First-principles data

At the LAK level, AlPtY [No. 189] (on the lattice of YPtIn) shows a DOS near EF (about ±0.2 eV) of 0.693 states/eV per atom.
At the WC level, NbScSe₃ [No. 148] (remark: doubtful) shows a DOS near EF (about ±0.2 eV) of 0.564 states/eV per atom.